Computed values

We ran r²SCAN on an O atom (bonded to 2 Ga and 1 Zn; 3.74 Å from the defect) at an O vacancy holding one H (charge +1; as H on metal; the missing O was bonded to 3 Ga; nearest metals Ga at 1.9 Å, Ga at 2.0 Å, Ga at 2.1 Å, Ga at 3.0 Å and Ga at 3.5 Å) in amorphous GaZnO_x (Ga/Zn = 5/1) (remark: such values missed their lab check; a learned potential made the glass; the sign means little, as η is near 1) and found that its ¹⁷O quadrupolar coupling constant C_Q is -5.35 MHz and its quadrupole asymmetry parameter η is 0.94.
We ran r²SCAN on hexagonal tungsten monocarbide (WC) (P-6m2) (WC prototype, fully relaxed shear in the (10-11)[-12-10] slip system) and found that its separation of the tungsten–carbon neighbours most extended by the load when sheared to 17.5% strain is 2.448 angstrom, its separation of the tungsten–carbon neighbours most extended by the load when sheared to 19.7% strain is 2.510 angstrom, its separation of the tungsten–carbon neighbours most extended by the load when sheared to 21% strain is 2.547 angstrom, its separation of the tungsten–carbon neighbours most extended by the load when sheared to 22.8% strain is 2.613 angstrom and its separation of the tungsten–carbon neighbours most extended by the load when sheared to 24.5% strain is 2.679 angstrom.
We ran a mean-field microkinetic model on rev-vdW-DF2 (worse than guessing on published processes) on Ni thermal ALD process Ni(CO)<sub>4</sub>/O<sub>2</sub>/NH<sub>3</sub> on Ni(111) (doses: 10 Pa for 2 s then 100 Pa for 10 s then 100 Pa for 10 s, with 5 s purges) (remark: this model missed its lab check; may miss an oxide, with no Hubbard U; the model has no sink for the precursor's carbon, so any that stays limits growth; saturation is unsure, as dense layers rebuild the surface; unlimited, CVD-like growth from an endless supply of gas, with solid C favoured) and found that its net growth per cycle (GPC) of Ni at 300 °C is 120000 atoms/nm² and its net growth per cycle (GPC) of Ni at 400 °C is 160000 atoms/nm².
We ran r²SCAN+rVV10 on the band of the Si-O stretch of OH bonded to Hf and Si (one mode per cell) at the reacting site before the step O-HfCl3* + H2Se → O-HfCl2(SeH)* + HCl (earlier: HfCl4 binds at O-H and loses Cl as HCl) on hydroxylated (101) face of α-cristobalite SiO<sub>2</sub> with 4.9 OH nm⁻² present as single silanols (in-plane cell area of 1.6 nm²) and found that its mean bond distance of the stretching bonds is 1.675 angstrom and its interatomic force constant along the bond axis, from the Cartesian Hessian is 18.7 eV/Å².